At the HSE06 + SOC level, hole carriers in HfS3 (Cmcm) shows a S (600 K, doping 1e+18 cm⁻³) of 636 uV/K, a S (600 K, doping 1e+19 cm⁻³) of 439 uV/K, a S (600 K, doping 1e+20 cm⁻³) of 258 uV/K and a S (600 K, doping 1e+21 cm⁻³) of 135 uV/K.